Computed values

orthorhombic Ba2AuIn5 (Amm2) was studied in r2SCAN meta-GGA, where its formation energy from the elements equals -0.6 eV per atom.
Within r2SCAN meta-GGA, Heusler Fe2TiAl is found to have a formation energy from the elements of -0.3 eV per atom.
Aurivillius-phase SrBi2Ta2O9 (Cmc21) was studied in r2SCAN meta-GGA, where its formation energy from the elements equals -2.6 eV per atom.
CaNi2GeAs (I4mm) was studied in r2SCAN meta-GGA, where its formation energy from the elements equals -0.7 eV per atom.
cubic Zr3Ni3Sb4 (I-43d) was studied in HSE06 hybrid DFT, where its formation energy from the elements equals -0.8 eV per atom.
Within r2SCAN meta-GGA, tetragonal Mg4Ga2N (I41/amd) is found to have a formation energy from the elements of -0.4 eV per atom.
monoclinic ordered KTe0.5Se1.5 (P21/c) was studied in r2SCAN+rVV10, where its formation energy from the elements equals -0.8 eV per atom.
In the lab, Ag2CrO4 (Pnma) shows a formation enthalpy of -731.74 kJ/mol, or -1.0834 eV/atom (298 K). orthorhombic silver chromate (Pnma) was studied in r2SCAN+rVV10, where its formation energy from the elements equals -1.2 eV per atom.
Within r2SCAN meta-GGA, rhombohedral Nb7Fe6 (R-3m) is found to have a formation energy from the elements of 0.0 eV per atom.
FeCo4Ni7 (P4/mmm) was studied in r2SCAN meta-GGA, where its formation energy from the elements equals 0.0 eV per atom.
Within r2SCAN0, benitoite-type BaSi4O9 is found to have a formation energy from the elements of -3.2 eV per atom.
orthorhombic Rb2Tl2Br5 (Ima2) was studied in r2SCAN+rVV10, where its formation energy from the elements equals -1.3 eV per atom.
GaMoO4 (I41md) was studied in r2SCANh, where its formation energy from the elements equals -2.0 eV per atom.
Within r2SCAN+U, Bi2MgMnO6 (C2/c) is found to have a formation energy from the elements of -1.9 eV per atom.
orthorhombic GaIrO4 (Cmmm) was studied in r2SCAN meta-GGA, where its formation energy from the elements equals -1.3 eV per atom.
Within r2SCAN meta-GGA, orthorhombic TiMn2B4 (Immm) is found to have a formation energy from the elements of -0.7 eV per atom.
monoclinic Hf2Ti3C4 (C2/m) was studied in r2SCAN meta-GGA, where its formation energy from the elements equals -1.0 eV per atom.
Within r2SCAN+rVV10, tetragonal BaAl3Si (I4mm) is found to have a formation energy from the elements of -0.3 eV per atom.
Within HSE06 hybrid DFT, antiperovskite Mg3AsN (Pm-3m) is found to have a formation energy from the elements of -0.8 eV per atom.
Within r2SCAN+rVV10, ruarsite (RuAsS) (P21/c) is found to have a formation energy from the elements of -0.6 eV per atom.
hexagonal CsSmTe2 (P63/mmc) was studied in r2SCAN+rVV10, where its formation energy from the elements equals -1.7 eV per atom.
tetragonal Ta7Mo (P4/mmm) was studied in r2SCAN+rVV10, where its formation energy from the elements equals -0.1 eV per atom.
tetragonal Sc5SiTe4 (I4/m) was studied in r2SCAN meta-GGA, where its formation energy from the elements equals -1.2 eV per atom.
Within r2SCAN+rVV10, rhombohedral Zn3Al2S6 (R3) is found to have a formation energy from the elements of -1.1 eV per atom.
Within r2SCAN+rVV10, BaPd2S4 (P21/m) is found to have a formation energy from the elements of -1.0 eV per atom.
Aurivillius-phase lead bismuth niobate (Cmc21) was studied in r2SCAN meta-GGA, where its formation energy from the elements equals -2.2 eV per atom.
As measured, TiN (Fm-3m) has a formation enthalpy of -336.6 kJ/mol, or -1.744 eV/atom (NaCl type). Within r2SCAN meta-GGA, rock-salt TiN (Fm-3m) is found to have a formation energy from the elements of -1.9 eV per atom.
cubic Ni7Cu (Fm-3m) was studied in r2SCAN meta-GGA, where its formation energy from the elements equals 0.0 eV per atom.
Within r2SCANh, cubic yttrium gallium garnet (Ia-3d) is found to have a formation energy from the elements of -2.8 eV per atom.
Within r2SCAN meta-GGA, RbAu3Sn4 (P4/mmm) is found to have a formation energy from the elements of -0.2 eV per atom.
triclinic AcBN2 (P-1) was studied in r2SCAN meta-GGA, where its formation energy from the elements equals -1.5 eV per atom.
Within r2SCAN meta-GGA, Mn3OF5 (Cmmm) is found to have a formation energy from the elements of -2.7 eV per atom.